Simulation summary

HSE06 predicts that interstitial H in a non-crystalline In-Ga-Zn mixed oxide (In:Ga:Zn = 2:3:1 by moles of metal) (sample average, EF set to the CBM, μ = ½E(H2)) (remark: a learned potential made the glass; the activation energy is too high, to judge by measurements) has a sum of the lowest formation energy and the long-range migration barrier, charge +1 of 0.40 eV.

DD-PBE0 gives O-site vacancy in 1:1 In:Zn amorphous oxide (cation atomic ratio) (sample average, EF set to the CBM, μ = ½E(O2)) (remark: a learned potential made the glass; not checked against measurements) a sum of the lowest formation energy and the long-range migration barrier, charge +2 of 3.37 eV.

HSE06 (relaxed in HSE06) gives oxygen vacancy in amorphous InGaZnO4 (cooling rate 270 K/ps) (sample average, EF set to the CBM, μ = ½E(O2)) (remark: a learned potential made the glass; not checked against measurements) a sum of the lowest formation energy and the long-range migration barrier, charge +2 of 3.65 eV.

r²SCAN predicts that interstitial hydrogen in amorphous indium gallium oxide (In:Ga = 1:5) (realization no. 8 of the 180-atom cell, electron chemical potential at the CBM, atomic reference ½H2) (remark: a learned potential made the glass; the activation energy is too high, to judge by measurements) has a sum of the lowest formation energy and the long-range migration barrier, charge +1 of 0.59 eV.

r²SCAN gives interstitial H in a non-crystalline In-Ga-Zn mixed oxide (In:Ga:Zn = 4:1:1 by moles of metal) (realization no. 2 of the 174-atom cell, electron chemical potential at the CBM, atomic reference ½H2) (remark: a learned potential made the glass; the activation energy is too high, to judge by measurements) a sum of the lowest formation energy and the long-range migration barrier, charge +1 of -0.14 eV.

DD-PBE0 gives interstitial hydrogen in amorphous gallium zinc oxide (Ga:Zn = 5:1) (realization no. 7 of the 174-atom cell, electron chemical potential at the CBM, atomic reference ½H2) (remark: a learned potential made the glass; the activation energy is too high, to judge by measurements) a sum of the lowest formation energy and the long-range migration barrier, charge +1 of 1.62 eV.

HISS predicts that interstitial H in amorphous In-Ga oxide (In:Ga = 1:2) (180-atom sample no. 2, Fermi level at the conduction band minimum, against ½H2) (remark: a learned potential made the glass; the activation energy is too high, to judge by measurements) has a sum of the lowest formation energy and the long-range migration barrier, charge +1 of 0.89 eV.

DD-PBE0 gives interstitial hydrogen in amorphous indium gallium oxide (In:Ga = 1:1) (realization no. 4 of the 180-atom cell, electron chemical potential at the CBM, atomic reference ½H2) (remark: a learned potential made the glass; the activation energy is too high, to judge by measurements) a sum of the lowest formation energy and the long-range migration barrier, charge +1 of 0.75 eV.

r²SCAN gives interstitial H in amorphous In-Ga-Zn oxide (In:Ga:Zn = 1:3:2) (168-atom sample no. 5, Fermi level at the conduction band minimum, against ½H2) (remark: a learned potential made the glass; the activation energy is too high, to judge by measurements) a sum of the lowest formation energy and the long-range migration barrier, charge +1 of 0.40 eV.

DD-PBE0 gives an O vacancy in amorphous In-Ga-Zn oxide (In:Ga:Zn = 1:3:6) (154-atom sample no. 5, Fermi level at the conduction band minimum, against ½O2) (remark: a learned potential made the glass; not checked against measurements) a sum of the lowest formation energy and the long-range migration barrier, charge +2 of 5.07 eV.

r²SCAN predicts that missing oxygen atom in amorphous In-Ga-Zn oxide with In, Ga and Zn in the atomic ratio 4:2:3 (realization no. 3 of the 168-atom cell, electron chemical potential at the CBM, atomic reference ½O2) (remark: a learned potential made the glass; not checked against measurements; corrected for the glass's own relaxation) has a sum of the lowest formation energy and the long-range migration barrier, charge +2 of 3.04 eV.

HSE06 gives O-site vacancy in 2:1 In:Zn amorphous oxide (cation atomic ratio) (realization no. 4 of the 168-atom cell, electron chemical potential at the CBM, atomic reference ½O2) (remark: a learned potential made the glass; not checked against measurements) a sum of the lowest formation energy and the long-range migration barrier, charge +2 of 2.37 eV.

HSE06 (relaxed in HSE06) gives an O vacancy in amorphous In-Ga-Zn oxide (In:Ga:Zn = 3:2:1) (mean over samples, Fermi level at the conduction band minimum, against ½O2) (remark: a learned potential made the glass; not checked against measurements) a sum of the lowest formation energy and the long-range migration barrier, charge +2 of 3.39 eV.

HSE06 (relaxed in HSE06) gives interstitial hydrogen in amorphous indium zinc oxide (In:Zn = 5:1) (realization no. 6 of the 174-atom cell, electron chemical potential at the CBM, atomic reference ½H2) (remark: a learned potential made the glass; the activation energy is too high, to judge by measurements) a sum of the lowest formation energy and the long-range migration barrier, charge +1 of -0.31 eV.

HSE06 gives interstitial H in a non-crystalline In-Ga-Zn mixed oxide (In:Ga:Zn = 2:1:2 by moles of metal) (sample average, EF set to the CBM, μ = ½E(H2)) (remark: a learned potential made the glass; the activation energy is too high, to judge by measurements) a sum of the lowest formation energy and the long-range migration barrier, charge +1 of 0.05 eV.

HSE06 gives missing oxygen atom in amorphous In-Ga-Zn oxide with In, Ga and Zn in the atomic ratio 2:1:1 (realization no. 8 of the 171-atom cell, electron chemical potential at the CBM, atomic reference ½O2) (remark: a learned potential made the glass; not checked against measurements) a sum of the lowest formation energy and the long-range migration barrier, charge +2 of 3.27 eV.

DD-PBE0 predicts that missing oxygen atom in amorphous In-Ga-Zn oxide with In, Ga and Zn in the atomic ratio 5:1:3 (realization no. 3 of the 168-atom cell, electron chemical potential at the CBM, atomic reference ½O2) (remark: a learned potential made the glass; not checked against measurements) has a sum of the lowest formation energy and the long-range migration barrier, charge +2 of 3.67 eV.

r²SCAN gives interstitial H in a non-crystalline In-Ga-Zn mixed oxide (In:Ga:Zn = 5:1:6 by moles of metal) (realization no. 6 of the 162-atom cell, electron chemical potential at the CBM, atomic reference ½H2) (remark: a learned potential made the glass; the activation energy is too high, to judge by measurements) a sum of the lowest formation energy and the long-range migration barrier, charge +1 of -0.04 eV.

r²SCAN gives interstitial H in a non-crystalline In-Ga-Zn mixed oxide (In:Ga:Zn = 10:1:1 by moles of metal) (sample average, EF set to the CBM, μ = ½E(H2)) (remark: a learned potential made the glass; the activation energy is too high, to judge by measurements) a sum of the lowest formation energy and the long-range migration barrier, charge +1 of -0.31 eV.

HISS gives O-site vacancy in 1:2 Ga:Zn amorphous oxide (cation atomic ratio) (realization no. 4 of the 156-atom cell, electron chemical potential at the CBM, atomic reference ½O2) (remark: a learned potential made the glass; not checked against measurements; the highest saddle's energy is only estimated) a sum of the lowest formation energy and the long-range migration barrier, charge +2 of 5.87 eV.

HSE06 (relaxed in HSE06) predicts that interstitial H in amorphous In-Zn oxide (In:Zn = 1:5) (150-atom sample no. 5, Fermi level at the conduction band minimum, against ½H2) (remark: a learned potential made the glass; the activation energy is too high, to judge by measurements) has a sum of the lowest formation energy and the long-range migration barrier, charge +1 of 0.24 eV.

r²SCAN predicts that interstitial H in a non-crystalline In-Ga-Zn mixed oxide (In:Ga:Zn = 1:1:2 by moles of metal) (realization no. 4 of the 162-atom cell, electron chemical potential at the CBM, atomic reference ½H2) (remark: a learned potential made the glass; the activation energy is too high, to judge by measurements) has a sum of the lowest formation energy and the long-range migration barrier, charge +1 of -0.01 eV.

DD-PBE0 predicts that interstitial H in a non-crystalline In-Ga-Zn mixed oxide (In:Ga:Zn = 1:4:1 by moles of metal) (realization no. 4 of the 174-atom cell, electron chemical potential at the CBM, atomic reference ½H2) (remark: a learned potential made the glass; the activation energy is too high, to judge by measurements) has a sum of the lowest formation energy and the long-range migration barrier, charge +1 of 1.11 eV.

HISS predicts that an O vacancy in amorphous In-Ga oxide (In:Ga = 3:1) (180-atom sample no. 2, Fermi level at the conduction band minimum, against ½O2) (remark: a learned potential made the glass; not checked against measurements; the highest saddle's energy is only estimated) has a sum of the lowest formation energy and the long-range migration barrier, charge +2 of 4.24 eV.